Calculated properties

Q: What does r2SCAN meta-GGA give for an O atom (bonded to 1 In, 1 Ga and 1 Zn; 2.96 Å from the defect) at an O vacancy holding one H (charge -1; as H on metal; the missing O was bonded to 2 Ga and 1 Zn; nearest metals Zn at 1.5 Å, Ga at 1.7 Å, Ga at 2.1 Å, In at 3.3 Å and In at 3.8 Å) in low-density a-InGaZnO$_{4}$ (ρ = 5.24 g/cm³) (remark: such values missed their lab check; a learned potential made the glass; metals trap two of the electrons, and in HSE06 such forms are almost never as stable as charge +1)?
A: The oxygen-17 quadrupolar coupling C_Q is 5.18 MHz and the η$_{Q}$ is 0.85.